DFT results

| Compound | Theory | Remark | E_a from the adsorbed reactant [eV] |
|---|---|---|---|
| reaction Al(CH3)(Cp)* → Al(Cp)* + CH3* on Al/Ir-terminated IrAl(110) | rev-vdW-DF2 | this method missed its lab check | 1.52 |